First-principles data

Q: What does PBEsol give for Ni5O8 (F-43m)?
A: The density of states within about 0.4 eV of the Fermi level is 0.437 states/eV per atom and the largest spin moment on one atom is 0.988 μB.

Q: What does ωB97X give for PdGeO3 (C2/m)?
A: The calculated band gap is 7.80 eV.

Task: estimate the AM05 result for MoCoGe (Pnma) (remark: doubtful: it includes the strain energy of another functional's geometry).
Answer: energy of formation -0.23 eV per atom

Task: estimate the PET-OMat-S (machine-learned potential) result for MgCd2Zn3Te6 (Cm) (-1.5% (010) biaxial strain).
Answer: energy relative to the unstrained cell 3.158 meV/atom and mean in-plane stress, positive in tension -1.047 GPa

Task: estimate the SevenNet-0 (machine-learned potential) result for LaLuAl2O6 (P4/mmm).
Answer: lowest optical phonon at the zone centre (negative if imaginary) -112.0 cm⁻¹

Q: What does PBEsol give for ordered Mg0.5Hg0.5S (P3m1) (remark: doubtful)?
A: The mean electronic relative permittivity is 6.680 and the long-wavelength refractive index (mean over directions) is 2.585.

Q: What does SevenNet-l3i5 (machine-learned potential) give for Ta4P5 (I4/m)?
A: The lowest optical phonon at the zone centre (negative if imaginary) is 44.54 cm⁻¹.

Q: What does MS1 give for Ga2AlB2As5 (Cm) (ordered, space group Cm, 50% unlike pairs) (remark: doubtful: it includes the strain energy of another functional's geometry)?
A: The energy of formation is -0.17 eV per atom.

Q: What does r²SCAN+D3(BJ) give for C6H8N2O2 (P21/c) ((001) biaxial strain, ε∥ = +2.4%, ε⊥ = 0)?
A: The hole mass (harmonic mean over directions) is 3.114 m_e.

Task: estimate the N12-SX result for C2F3N (Cmc21) (under 3 GPa).
Answer: calculated band gap 8.63 eV

Q: What does r²SCAN+rVV10 give for NbSn4S8Se2 (P3m1)?
A: The volume is 22.9 Å³ per atom.

Q: What does PET-OMAD-S (machine-learned potential) give for KHSe (Cc)?
A: The energy of formation is -0.64 eV per atom.
As measured, KHSe (R-3m) has a formation enthalpy of -35.9 kcal/mol (298 K).